Simulation summary

1. LaPS in Pnma, orthorhombic: r2SCAN+rVV10 (remark: without LO-TO splitting) highest optical phonon frequency at Γ 441 1/cm
2. BeSiF₆ in Imm2, orthorhombic: DFT-r2SCAN (remark: without LO-TO splitting) highest optical phonon frequency at Γ 874 1/cm